{"compound": "Au2S", "space_group": "P4/nmm", "method": "r2SCAN+rVV10", "onset of interband transitions [eV]": 0.63, "fraction of incident sunlight absorbed by an opaque specimen [%]": 66, "T_lum (film thickness 10 nm) [%]": 50, "hyperbolic window width [eV]": 0.00, "mean ε2 over 800–2500 nm (interband only, no Drude term)": 4.3}
{"compound": "C₃₂H₃₀Cu₂N₆O₆", "space_group": "P1̄, triclinic", "method": "r2SCAN+rVV10", "elastic constant C44 [GPa]": 16.5, "elastic constant C55 [GPa]": 6.8, "elastic constant C66 [GPa]": 6.2, "elastic constant C14 [GPa]": 0.7, "elastic constant C15 [GPa]": -0.3, "elastic constant C16 [GPa]": 1.4}